A Bi interstitial defect in tungsten mononitride (Pm3̄m) was studied in PBEsol on r2SCAN geometries (remark: not checked against measurements; it pushes an atom of W off its site), where its solution energy (against bulk Bi) equals 6.59 eV.